DFT results

YLaGeI<sub>2</sub> [R3m], two-dimensional (2D) nanosheet, layer count 1
functional: r²SCAN
remark: doubtful: it includes the strain energy of another functional's geometry
ΔE<sub>f</sub>: -1.56 eV atom⁻¹